Simulation summary

According to PBEsol on r²SCAN+rVV10 geometries, a shorted Hf0.5Zr0.5O2-based FeCAP (Pca21 phase, (001) orientation) with MoSi2(001) electrodes terminated by silicon (8 cation planes thick, ordered alloy, tetragonal MoSi2 strained to fit the film, abrupt single-domain model, polarization counted from cubic fluorite, polarized from bottom to top, with one O moved from the film's outermost layer into the electrode at the bottom interface, one per 53 Å², neutral cell) (remark: not checked against measurements; an unfinished lab check has two electrodes in the wrong order) has a film-to-electrode O transfer energy ΔE of 3.41 eV.
According to r²SCAN+rVV10, a shorted MFM stack of RuAl(110)/o-Hf0.5Zr0.5O2(001) (Pca21)/RuAl(110) (8 cation planes thick, ordered alloy, CsCl-type RuAl strained to fit the film, abrupt single-domain model, polarization counted from cubic fluorite, polarized from bottom to top, with one O moved from the film's outermost layer into the electrode at the top interface, one per 79 Å², neutral cell) (remark: not checked against measurements; an unfinished lab check has two electrodes in the wrong order) has a film-to-electrode O transfer energy ΔE of 2.33 eV.